Zn7S4Se3 (Cm) | HSE06 hybrid DFT | theoretical largest gap near E_F 2.704 eV | theoretical HOMO-LUMO energy gap ΔE_HL 2.704 eV
cubic ZrCo4Pd (F-43m), neutral Zr_Pd, supercell of 24 atoms | HSE06 hybrid DFT | density of electronic states g(E) within roughly 0.4 eV on either side of the Fermi level 0.468 states/eV per atom | spin polarization P close to the Fermi level -13.80 % | total magnetic moment per cell 27.45 Bohr magnetons | largest local spin magnetic moment μ_spin 2.047 Bohr magnetons